With DFT-PBE, we obtain for GeSi3C3Sn (space group #160) (remark: doubtful: it includes the strain energy of another functional's geometry) a formation enthalpy of 0.37 eV/atom.
With DFT (LDA), we obtain for Al3GaTe4 (space group I-42m) (remark: doubtful: it includes the strain energy of another functional's geometry) a formation enthalpy of -0.12 eV/atom.
Calculations on BaSrHf2O6 (space group P4/mmm) with DFT-PBEsol yield a formation enthalpy of -3.40 eV/atom.
Calculations on FeMoSi2 (space group #4) with DFT-PBE (remark: doubtful: it includes the strain energy of another functional's geometry) yield a formation enthalpy of -0.31 eV/atom.
Calculations on tantalum(IV) sulfide (space group #166) with vdW-DF2 yield a formation enthalpy of -1.19 eV/atom. Experiment gives TaS2 (hexagonal) a formation enthalpy of -354 kJ/mol (298 K).
With PET-MAD-S 1.6 (machine-learned potential), we obtain for TaSnS4 (space group #10) (remark: doubtful: it includes the strain energy of another functional's geometry) a formation enthalpy of -0.83 eV/atom.
With PET-MAD-S 1.6 (machine-learned potential), we obtain for TiSiC2 (space group #156) a formation enthalpy of -0.28 eV/atom.
Calculations on SnSi7Ge7C (space group #160) with RPBE (remark: doubtful: it includes the strain energy of another functional's geometry) yield a formation enthalpy of 0.20 eV/atom.
With DFT-PBEsol, we obtain for wurtzite zinc(II) selenide (remark: doubtful: it includes the strain energy of another functional's geometry) a formation enthalpy of -0.57 eV/atom. Experiment gives ZnSe (F-43m) a formation enthalpy of -163 kJ/mol (298 K).
With PBE+D3, we obtain for Hg2SiO4 (space group Fddd) (remark: doubtful: it includes the strain energy of another functional's geometry) a formation enthalpy of -1.38 eV/atom.
With DFT-r2SCAN, we obtain for rock-salt silver(I) chloride (space group #225) (remark: doubtful: it includes the strain energy of another functional's geometry) a formation enthalpy of -0.62 eV/atom. In experiments on it, the formation enthalpy is -127.1 kJ/mol, or -0.6587 eV/atom (298 K).
Calculations on an atomically thin sheet of t-barium tetrafluorostannate (1 layer thick) with rev-vdW-DF2 yield a formation enthalpy of -3.18 eV/atom.